| Compound | Space group | Functional | Result |
|---|---|---|---|
| Ba2Ta6O15(SeO3)2 | C2/m | r2SCAN meta-GGA | average volume of barium atoms by Bader partitioning 24.0 Å^3; average volume of tantalum atoms by Bader partitioning 9.3 Å^3; average volume of selenium atoms by Bader partitioning 14.3 Å^3; average volume of oxygen atoms by Bader partitioning 14.8 Å^3 |
| Zn₃AuY₃ | #44 | r2SCAN meta-GGA | average volume of yttrium atoms by Bader partitioning 18.0 Å^3; average volume of gold atoms by Bader partitioning 28.5 Å^3; average volume of zinc atoms by Bader partitioning 24.7 Å^3 |
| Ac₃CeCs₄Se₈ | #166 | r2SCAN+rVV10 | average volume of cesium atoms by Bader partitioning 39.9 Å^3; average volume of cerium atoms by Bader partitioning 22.3 Å^3; average volume of actinium atoms by Bader partitioning 26.3 Å^3; average volume of selenium atoms by Bader partitioning 42.1 Å^3 |
| Ti5RhIr4 | P4/mmm | r2SCAN meta-GGA | average volume of titanium atoms by Bader partitioning 9.0 Å^3; average volume of rhodium atoms by Bader partitioning 19.6 Å^3; average volume of iridium atoms by Bader partitioning 20.9 Å^3 |
| BiP | #12 | r2SCAN+rVV10 | average volume of bismuth atoms by Bader partitioning 33.2 Å^3; average volume of phosphorus atoms by Bader partitioning 24.5 Å^3 |
| Bi2Sb2Te3 | R-3m | r2SCAN+rVV10 | average volume of bismuth atoms by Bader partitioning 35.3 Å^3; average volume of antimony atoms by Bader partitioning 26.5 Å^3; average volume of tellurium atoms by Bader partitioning 36.7 Å^3 |
| RaMgPH | P3m1 | r2SCAN meta-GGA | average volume of radium atoms by Bader partitioning 30.9 Å^3; average volume of magnesium atoms by Bader partitioning 7.0 Å^3; average volume of phosphorus atoms by Bader partitioning 42.4 Å^3; average volume of hydrogen atoms by Bader partitioning 11.4 Å^3 |
| CoLa₃Ge₃ | #12 | r2SCAN meta-GGA | average volume of lanthanum atoms by Bader partitioning 24.9 Å^3; average volume of cobalt atoms by Bader partitioning 16.6 Å^3; average volume of germanium atoms by Bader partitioning 26.7 Å^3 |
| C₁₂H₂₀N₂O₆ | #2 | r2SCAN+rVV10 | average volume of carbon atoms by Bader partitioning 7.2 Å^3; average volume of hydrogen atoms by Bader partitioning 5.1 Å^3; average volume of oxygen atoms by Bader partitioning 17.0 Å^3; average volume of nitrogen atoms by Bader partitioning 12.6 Å^3 |
| Ni2PtSe4 | Fd-3m | r2SCAN meta-GGA | average volume of nickel atoms by Bader partitioning 10.7 Å^3; average volume of platinum atoms by Bader partitioning 23.9 Å^3; average volume of selenium atoms by Bader partitioning 21.3 Å^3 |
| Fe₂DyGe₂ | #139 | r2SCAN meta-GGA | average volume of dysprosium atoms by Bader partitioning 16.3 Å^3; average volume of iron atoms by Bader partitioning 13.6 Å^3; average volume of germanium atoms by Bader partitioning 19.8 Å^3 |
| Ca3CuSn3 | C2/m | r2SCAN meta-GGA | average volume of calcium atoms by Bader partitioning 15.5 Å^3; average volume of copper atoms by Bader partitioning 21.4 Å^3; average volume of tin atoms by Bader partitioning 39.7 Å^3 |
| ordered Hf₁.₅Zr₀.₅Zn | #123 | r2SCAN meta-GGA | average volume of hafnium atoms by Bader partitioning 19.6 Å^3; average volume of zirconium atoms by Bader partitioning 19.3 Å^3; average volume of zinc atoms by Bader partitioning 19.4 Å^3 |
| NaLi3Si6 | Pnma | r2SCAN meta-GGA | average volume of sodium atoms by Bader partitioning 9.8 Å^3; average volume of lithium atoms by Bader partitioning 3.8 Å^3; average volume of silicon atoms by Bader partitioning 25.6 Å^3 |
| ordered In₀.₁₂₅Al₀.₈₇₅N | #8 | r2SCAN meta-GGA | average volume of indium atoms by Bader partitioning 13.4 Å^3; average volume of aluminum atoms by Bader partitioning 3.9 Å^3; average volume of nitrogen atoms by Bader partitioning 16.9 Å^3 |
| AuPd₉Sc₂ | #123 | r2SCAN meta-GGA | average volume of scandium atoms by Bader partitioning 9.8 Å^3; average volume of palladium atoms by Bader partitioning 16.7 Å^3; average volume of gold atoms by Bader partitioning 17.6 Å^3 |
| Ga₄Cu₂Sc₃ | #12 | r2SCAN meta-GGA | average volume of scandium atoms by Bader partitioning 11.6 Å^3; average volume of copper atoms by Bader partitioning 18.1 Å^3; average volume of gallium atoms by Bader partitioning 20.2 Å^3 |
| Zn₂RuLa | #11 | r2SCAN meta-GGA | average volume of lanthanum atoms by Bader partitioning 21.6 Å^3; average volume of ruthenium atoms by Bader partitioning 21.2 Å^3; average volume of zinc atoms by Bader partitioning 16.9 Å^3 |
| Ga₂Au₅Sb₂ | #2 | r2SCAN meta-GGA | average volume of gold atoms by Bader partitioning 22.2 Å^3; average volume of gallium atoms by Bader partitioning 14.4 Å^3; average volume of antimony atoms by Bader partitioning 22.6 Å^3 |
| ZnCuY₂ | #123 | r2SCAN meta-GGA | average volume of yttrium atoms by Bader partitioning 17.1 Å^3; average volume of copper atoms by Bader partitioning 26.0 Å^3; average volume of zinc atoms by Bader partitioning 26.5 Å^3 |
| CuSc₄C₂Sb | #187 | r2SCAN meta-GGA | average volume of scandium atoms by Bader partitioning 10.7 Å^3; average volume of copper atoms by Bader partitioning 24.8 Å^3; average volume of carbon atoms by Bader partitioning 18.1 Å^3; average volume of antimony atoms by Bader partitioning 32.0 Å^3 |
| InRb₂CsSb₂ | #72 | r2SCAN+rVV10 | average volume of cesium atoms by Bader partitioning 42.5 Å^3; average volume of rubidium atoms by Bader partitioning 34.0 Å^3; average volume of indium atoms by Bader partitioning 25.8 Å^3; average volume of antimony atoms by Bader partitioning 59.4 Å^3 |
| ZnCa₃ON₂ | #123 | r2SCAN meta-GGA | average volume of calcium atoms by Bader partitioning 12.4 Å^3; average volume of zinc atoms by Bader partitioning 18.4 Å^3; average volume of oxygen atoms by Bader partitioning 16.6 Å^3; average volume of nitrogen atoms by Bader partitioning 17.3 Å^3 |
| AgLaSi | #71 | r2SCAN meta-GGA | average volume of lanthanum atoms by Bader partitioning 22.9 Å^3; average volume of silver atoms by Bader partitioning 23.7 Å^3; average volume of silicon atoms by Bader partitioning 24.3 Å^3 |